Within harmonic transition-state theory on optB88-vdW//rev-vdW-DF2, splitting of CCCCC* into co-products CCC* and C2* on the (110) face of molybdenum (remark: the same calculation in rev-vdW-DF2 missed its lab check on barriers) is found to have a log10(kf/s⁻¹) at 200 °C of 7.8, a log10(kf/s⁻¹) at 300 °C of 8.8, a log10(kf/s⁻¹) at 400 °C of 9.5 and a lg(k_rev/s⁻¹) at 300 °C, site-normalised, unit coverages of 0.3.
Within harmonic transition-state theory on rev-vdW-DF2, the reaction Ru(Me-amd)(CO)2* → Ru(CO)2* + Me-amd* on Ru(10-11) (Me-amd: N,N'-dimethylacetamidinate) (remark: this method missed its lab check on barriers) is found to have a log10(kf/s⁻¹) at 200 °C of 7.3, a log10(kf/s⁻¹) at 300 °C of 8.3, a log10(kf/s⁻¹) at 400 °C of 9.0 and a lg(k_rev/s⁻¹) at 300 °C, site-normalised, unit coverages of 4.2.